Ba₂TiTaO₆ (P4/mmm) was studied in PW91, where its wavenumber of the lowest-lying optical phonon at the Brillouin zone centre (negative if imaginary) equals 100.2 cm-1.

Within r2SCAN, LiZn₂Pt (Fm-3m) is found to have a crystallographic density Dx of 10.02 g/cm3, a mean distance to the closest neighbouring atom of 2.617 Å, a unit-cell parameter a of 6.043 Å and a mean Zn-site bond distance (CN = 8) of 2.617 Å.